We ran MACE-MPA-0 (machine-learned potential) on P substituting for C (site 4 of 5) in Nb4W2C5 in C2 (1 in 15) and found that its substitution energy E_sub is 0.8 eV.
When Cu substituting for Pd (site 5 of 7) in Pd13Ag3 in Amm2 (1 in 26) is calculated with HSE (remark: doubtful: it includes the strain energy of another functional's geometry), the substitution energy E_sub is -0.3 eV.
When Mg at the Sn position in ordered Sn0.2Ge0.2Si0.6 in R-3m (1 in 6) is calculated with PET-MAD-S 1.6 (machine-learned potential), the substitution energy E_sub is 1.3 eV.
When vanadium at the Cd position in zinc-blende cadmium sulfide in F-43m (1 in 16) is calculated with OFR2 (remark: doubtful: it includes the strain energy of another functional's geometry), the substitution energy E_sub is 0.7 eV.
We ran r²SCAN on Br at the S position in tolovkite (IrSbS) in P213 (1 in 8) and found that its substitution energy E_sub is 2.2 eV.
When Pb substituting for Rh in CuRhSiS4 in Imma (1 in 4) is calculated with HSE (remark: doubtful: it includes the strain energy of another functional's geometry), the substitution energy E_sub is 3.6 eV.
We ran HSE on N at the C position (site 5 of 6) in Mo3TiSi2C6 in P3m1 (1 in 24) (remark: doubtful: the cells may differ in a second way, such as a distortion that only some of them made, so their differences needn't come from the stated change) and found that its substitution energy E_sub is -1.3 eV.
When La substituting for Sr (site 1 of 2) in Sr3Fe2CoO9 in P-3m1 (1 in 9) is calculated with r²SCAN, the substitution energy E_sub is -3.2 eV.
When La at the Ba position in Ga6IrBa in P4/mmm (1 in 4) is calculated with PET-MAD-S 1.6 (machine-learned potential), the substitution energy E_sub is -0.7 eV.
When Zr at the Al position (site 1 of 2) in D022 titanium trialuminide (1 in 27) is calculated with optB88-vdW (remark: doubtful: it includes the strain energy of another functional's geometry), the substitution energy E_sub is 0.4 eV.
We ran PET-OMat-S (machine-learned potential) on Pb at the In position in InCu6O8 in Fm-3m (1 in 4) and found that its substitution energy E_sub is 1.5 eV.
When Li at the Ge position (site 2 of 2) in ScGe2BiSe5 in P3m1 (1 in 8) is calculated with rVV10, the substitution energy E_sub is -1.3 eV.